First-principles data

We ran r2SCAN on Ir$_4$MgSn$_3$Y$_2$ [P$\bar{4}$m2] and found that its interband ε2 (0.5 eV) is 66, its interband ε2 (0.75 eV) is 39, its interband ε2 (1 eV) is 24, its interband ε2 (1.25 eV) is 17, its interband ε2 (1.5 eV) is 20 and its interband ε2 (2 eV) is 15. When PdAuGa4 [I41/amd] is calculated with r2SCAN, the width of hyperbolic range is 0.00 eV and the mean interband ε2 from 800 to 2500 nm is 26.